{"compound": "SnNa₂GeCl₆", "space_group": "R3", "system": "-1.5% uniaxial strain parallel to [11̄00]", "method": "PBEsol0", "calculated Eg [eV]": 5.23}
{"compound": "IrCu2Zn", "space_group": "I4/mmm", "method": "TM", "calculated Eg [eV]": 0.00}
{"compound": "cobalt monosilicide", "space_group": "Immm", "system": "shear strain of +3.38% between the [010] and [001] directions", "method": "WC", "calculated Eg [eV]": 0.00}
{"compound": "AlGaSb₂", "space_group": "I4̄2d", "method": "B3PW91", "calculated Eg [eV]": 1.71}
{"compound": "AgCu2PS4", "space_group": "Pmn21", "system": "+1.6% biaxial strain in the (001) plane", "method": "B3PW91", "calculated Eg [eV]": 2.72}
{"compound": "Al₂InN₃", "space_group": "Imm2", "system": "+3.6% biaxial strain parallel to (001), zero out-of-plane strain", "method": "HSE", "calculated Eg [eV]": 2.65}
{"compound": "strontium aluminum niobate", "space_group": "I4/m", "system": "uniaxial ε_[110] = +2.4%, ε⊥ = 0", "method": "HSE", "calculated Eg [eV]": 4.45}
{"compound": "NbZrN₂", "space_group": "Pmma", "system": "constrained to the TaNbN₂ lattice", "method": "HSE", "calculated Eg [eV]": 0.00}
{"compound": "Sn₂Au₂LaBa", "space_group": "P3̄m1", "method": "v2-sregTM", "calculated Eg [eV]": 0.00}
{"compound": "gallium sesquisulfide", "space_group": "Cm", "method": "evGW@r2SCAN", "calculated Eg [eV]": 3.56, "observed": "Ga2S3 (α): optical gap 3.42 eV (77 K)"}
{"compound": "MgCdSe2", "space_group": "P4/mmm", "method": "rev-vdW-DF2", "calculated Eg [eV]": 0.00}
{"compound": "layered lithium cobaltate", "space_group": "R3̄m", "method": "HSE", "calculated Eg [eV]": 4.24}
{"compound": "Y2BiO2", "space_group": "I4/mmm", "system": "-1.2% biaxial strain in the (100) plane", "method": "HSE", "calculated Eg [eV]": 0.00, "observed": "unstrained Y2BiO2 (I4/mmm): band gap 0 eV (a metal, no gap)"}
{"compound": "B3 beryllium selenide", "system": "at a pressure of 5 GPa", "method": "HSE", "calculated Eg [eV]": 3.39, "observed": "BeSe (F-43m) at ambient pressure: band gap 4.2 eV"}
{"compound": "ZnMgO₂", "space_group": "P3̄m1", "method": "DD-r2SCANH", "calculated Eg [eV]": 4.83, "observed": "Mg0.5Zn0.5O (alloy): band gap 4.5 eV (film, metastable solid solution)"}
{"compound": "W₂VCN₂", "space_group": "C2", "system": "at a pressure of 5 GPa", "method": "HSE", "calculated Eg [eV]": 0.00}
{"compound": "LaSeO₃F", "space_group": "P1̄", "system": "-3% uniaxial strain parallel to [001]", "method": "evGW0@r2SCAN", "calculated Eg [eV]": 7.88}
{"compound": "RhZrAs", "space_group": "F4̄3m", "method": "DD-r2SCANH", "calculated Eg [eV]": 1.73}
{"compound": "SnPd₅As", "space_group": "P4/mmm", "method": "vdW-DF-C09", "calculated Eg [eV]": 0.00}
{"compound": "L10 iron platinum", "system": "+3% uniaxial strain parallel to [100]", "method": "r2SCAN+rVV10", "calculated Eg [eV]": 0.00}
{"compound": "Ca₃Sb₂S₄Te₂", "space_group": "R3̄m", "system": "under biaxial strain of -0.75% in the (0001) plane", "method": "LDA", "calculated Eg [eV]": 1.04}
{"compound": "RuW₄Ta", "space_group": "Cmm2", "method": "GGA-PBEsol", "calculated Eg [eV]": 0.00}
{"compound": "AlRbPH", "space_group": "P6₃mc", "system": "under biaxial strain of +3% in the (0001) plane", "method": "B3LYP+SOC", "calculated Eg [eV]": 3.46}
{"compound": "Al₄Ga₂P₃Sb₃", "space_group": "P3m1", "method": "HSE", "calculated Eg [eV]": 0.29}
{"compound": "Al₂NP", "space_group": "Pmn2₁", "system": "+2% biaxial strain parallel to (001), zero out-of-plane strain", "method": "r²SCAN", "calculated Eg [eV]": 0.61}
{"compound": "Rb₄SSe", "space_group": "P4/mmm", "method": "mBEEF", "calculated Eg [eV]": 2.49}
{"compound": "In₅Al₃", "space_group": "Amm2", "method": "HISS", "calculated Eg [eV]": 0.00}
{"compound": "Mg2CdZnO4", "space_group": "P-4m2", "system": "at 4 GPa", "method": "r²SCAN", "calculated Eg [eV]": 1.87}
{"compound": "aluminium monoxycarbide", "space_group": "P4̄m2", "system": "under biaxial strain of -1% in the (001) plane", "method": "HSE", "calculated Eg [eV]": 1.78}
{"compound": "Cd₂Mg₂KP₃", "space_group": "R3̄m", "method": "SCAN+rVV10", "calculated Eg [eV]": 1.06}
{"compound": "In₄MgAs₄Se", "space_group": "R3m", "method": "M06-SX", "calculated Eg [eV]": 0.61}
{"compound": "TaNa₃Se₃S", "space_group": "Cm", "method": "HSE", "calculated Eg [eV]": 3.15}